Computed values

crystal & symmetry & system & functional & result \\
\hline
WTi2Ta3N6 & P3 & +1.2% biaxial strain in the (0001) plane & CHGNet 0.3.0 (machine-learned potential) & energy relative to the unstrained cell 6.577 meV/atom; mean in-plane stress, positive in tension 2.688 GPa \\
Al6NiCoRu4 & Cmmm & +2% biaxial strain in the (001) plane, other dimensions held & PBEsol & energy relative to the unstrained cell 14.21 meV/atom; mean in-plane stress, positive in tension 8.522 GPa \\
Zr3HfO8 & P-4m2 & -1.5% biaxial strain in the (001) plane & PET-OMat-S (machine-learned potential) & energy relative to the unstrained cell 8.933 meV/atom; mean in-plane stress, positive in tension -8.454 GPa \\
alpha-lithium nitride & - & +1% uniaxial strain along [0001], other dimensions held & r2SCAN & energy relative to the unstrained cell 0.420 meV/atom; uniaxial stress, positive in tension 1.458 GPa \\
Cd3ZnSSe3 & Pm & +1.6% biaxial strain in the (001) plane & PET-OMat-S (machine-learned potential) & energy relative to the unstrained cell 3.252 meV/atom; mean in-plane stress, positive in tension 1.189 GPa \\
YLa3O6 & P3m1 & +1% biaxial strain in the (0001) plane & PET-MAD-S 1.6 (machine-learned potential) & energy relative to the unstrained cell 2.332 meV/atom; mean in-plane stress, positive in tension 2.362 GPa \\
rutile-type ZrO2 & P42/mnm & -2.25% biaxial strain in the (001) plane, other dimensions held & rigid-ion Morse (force field) & energy relative to the unstrained cell 25.19 meV/atom; mean in-plane stress, positive in tension -14.82 GPa \\
VNb2TaO10 & Pm & -2.4% uniaxial strain along [010] & PET-OMat-S+D3(BJ) (machine-learned potential) & energy relative to the unstrained cell 5.345 meV/atom; uniaxial stress, positive in tension -5.140 GPa \\
Ga2In3Sb5 & R3m & +1.5% biaxial strain in the (0001) plane, other dimensions held & MACE-MPA-0 (machine-learned potential) & energy relative to the unstrained cell 4.811 meV/atom; mean in-plane stress, positive in tension 1.477 GPa \\
GaInSeTe & P3m1 & +1.5% shear strain between [0001] and [11-20] & PET-OMat-S+D3(BJ) (machine-learned potential) & energy relative to the unstrained cell 0.160 meV/atom; shear stress 0.130 GPa \\
MAX-phase GaMo2C & - & +2.4% biaxial strain in the (0001) plane, other dimensions held & PET-OMAD-S (machine-learned potential) & energy relative to the unstrained cell 16.80 meV/atom; mean in-plane stress, positive in tension 8.293 GPa \\
WSeTe & - & 2D slab, +3% biaxial strain in its plane & PBEsol & energy relative to the unstrained cell 22.67 meV/atom; mean in-plane stress, positive in tension 3.486 N/m \\